Simulation summary

Compound  Symmetry  Theory  Remark  Energy of mixing from RhAl and CuAl in the Pm-3m structure [meV/atom]
Al$_{2}$CuRh  P4/mmm, no. 123  r2SCAN-L  doubtful: the cell and its end members may not have kept one structure  -24.96